DFT results

monoclinic NiSrBa2O4 (C2/c) | GGA-PBEsol | formation energy: -2.20 eV per atom
hexagonal LiKSe (P-6m2) | DSH | computed band gap: 4.06 eV
ScPtCuIn (F-43m) | HSE12 | lowest optical phonon at the zone centre (negative if imaginary): 77.28 cm⁻¹
MnGa2 (P4/mmm) | v2-sregTM | computed band gap: 0.00 eV
tetragonal PtTa7 (I4/mmm), -0.5% uniaxial strain parallel to [100] | EAM (force field) | volume: 17.9 Å³ per atom
tetragonal Pd4TiZrHf6 (I4mm) | PET-MAD-S 1.6 (machine-learned potential) | formation energy: -0.49 eV per atom
B4 MgSe, (11-20) biaxial strain, ε_∥ = +3.6%, ε_⊥ = 0 | r²SCAN | mean distance to the nearest neighbour: 2.623 Å | shortest distance from Se to its first shell of neighbours: 2.623 Å | longest distance from Se to its first shell of neighbours: 2.648 Å
triclinic AsOF (P-1), under an applied pressure of 8 GPa | DD-RSH-CAM | computed smallest direct gap: 6.327 eV
orthorhombic AlGaSb2 (Pmm2) | r²SCAN | formation energy: -0.24 eV per atom
monoclinic Ga2BaO4 (P2_1) | GGA-PBEsol | transverse speed of sound in a polycrystal: 2.539 km/s | elastic Debye temperature: 338.4 K
tetragonal CuRhHf4 (P4/mmm), in the Hf4RhAu lattice | r²SCAN | resistivity from phonons at 300 K (in the basal plane): 22.99 μΩ cm | resistivity from phonons at 300 K (along c): 59.69 μΩ cm | electron-phonon coupling constant λ: 0.335 | electrons' mean free path at 300 K: 6.186 nm
rhombohedral InGaKCsCl6 (R3) | r²SCAN | computed band gap: 2.04 eV
tetragonal MgCsAs (P4/nmm) | PET-OMAD-S (machine-learned potential) | lowest optical phonon at the zone centre (negative if imaginary): 57.17 cm⁻¹ | mean lattice thermal conductivity at 300 K: 2.317 W/(m K) | lattice thermal conductivity across the c axis at 300 K: 3.017 W/(m K) | lattice thermal conductivity along the c axis at 300 K: 0.916 W/(m K) | mean lattice thermal conductivity at 300 K with a single isotope of each element: 2.348 W/(m K)
rhombohedral SnInAlSrO6 (R3) | GW (G0W0@r2SCAN) | computed smallest direct gap: 4.225 eV
monoclinic ZnIn2GeN4 (Pm) | r²SCAN | formation energy: -0.10 eV per atom
rhombohedral BiLiS2 (R-3m), (0001) biaxial strain, ε = -0.75% | r2SCAN+D4 | energy relative to the unstrained cell: 0.887 meV/atom | mean in-plane stress, positive in tension: -0.860 GPa